{"formula": "baddeleyite-type hafnium oxide", "case": "In–Sc complex (In_Hf–Sc_Hf), charge -1, spin 1/2, about C1 symmetry, nucleus: O with 2 Hf at 2.05 to 2.07 Å and 1 Sc at 2.15 Å, 2.4 Å from the atom with the most spin", "xc": "r2SCAN on HSE06 geometries", "remark": "a lower, rearranged state exists", "¹⁷O quadrupole coupling constant [MHz]": -3.79, "N↑ − N↓ in the atom's Voronoi cell [electrons]": 0.236}